DFT results

Crystal & Symmetry & Method & Remark & Heat of formation [eV/atom] & measured \\
\hline
Pb4B2O10S & P21/c & optB88-vdW & - & -1.82 & - \\
CoF2 & P42/mnm & r²SCAN+U & - & -2.36 & formation enthalpy = -692 kJ/mol (single crystal, 298 K) \\
orthorhombic BaI2 & Pnma & DFT (PBE) & - & -1.82 & formation enthalpy = -605.4 kJ/mol, or -2.092 eV/atom (C23, 298 K) \\
chalcopyrite magnesium silicon diphosphide & - & r2SCAN meta-GGA & - & -0.53 & - \\
La3S4 & I-43d & BLYP & - & -2.20 & formation enthalpy = -401 kcal/mol (298 K) \\
cubic Laves phase ytterbium dialuminide & - & r²SCAN+rVV10, corrected for spin-orbit coupling & - & -0.52 & - \\
Rh3Nb & Pm-3m & PBE0 & - & -0.75 & - \\
ZrSeS & P3m1 & revPBE & it relaxed far from the starting structure & -1.44 & - \\
vysotskite (PdS) & P42/m & PET-OMat (a learned potential that was trained on PBE), at its own relaxed structure and not DFT's & - & -0.37 & formation enthalpy = -75 kJ/mol, or -0.389 eV/atom \\
InNaTe2 & I4/mcm & MS2 & - & -0.60 & - \\
delta-NaAsSe2 & - & rev-vdW-DF2 & - & -0.54 & - \\
alpha-CoI2 & P-3m1 & r²SCAN, corrected for spin-orbit coupling & - & -0.24 & formation enthalpy = -22.2 kcal/mol (298 K) \\